Calculated properties

Formula; Symmetry; Case; Method; Result
Bi2 Sn1 Zn1; I-42d; +1.5% [001] uniaxial strain, lateral dimensions fixed; DFT-PBEsol; "density of states within about 0.2 eV of the Fermi level 0.111 states/eV per atom; energy relative to the unstrained cell 1.324 meV/atom; uniaxial stress, positive in tension 0.810 GPa"
B2 TiRu; -; -4.5% [111] uniaxial strain, lateral dimensions fixed; hybrid DFT (HSE06); "density of states within about 0.2 eV of the Fermi level 0.166 states/eV per atom; mean Fermi velocity 8.788 10⁵ m/s; energy relative to the unstrained cell 38.93 meV/atom; uniaxial stress, positive in tension -20.95 GPa"
Ge1 Zr3; Pm-3m; -; r²SCAN+rVV10; "density of states within about 0.2 eV of the Fermi level 0.958 states/eV per atom; mean Fermi velocity 3.813 10⁵ m/s"
CrB-type YGe; -; (001) plane strained biaxially by +1.6%; hybrid DFT (HSE06); "density of states within about 0.2 eV of the Fermi level 0.384 states/eV per atom; mean Fermi velocity 5.782 10⁵ m/s; energy relative to the unstrained cell 6.862 meV/atom; mean in-plane stress, positive in tension 2.840 GPa"
Ag1 Se3 Ta1; Cmcm; -; TPSS; density of states within about 0.2 eV of the Fermi level 0.068 states/eV per atom
SnCd3Se2Te2; R3m; -; r²SCAN+rVV10; density of states within about 0.2 eV of the Fermi level 0.135 states/eV per atom
MoWC2; P63/mmc; -; hybrid DFT (HSE06); density of states within about 0.2 eV of the Fermi level 0.229 states/eV per atom
CoPtW2P4; P-3m1; on the lattice of CoNiW2P4; DFT (r2SCAN); density of states within about 0.2 eV of the Fermi level 0.271 states/eV per atom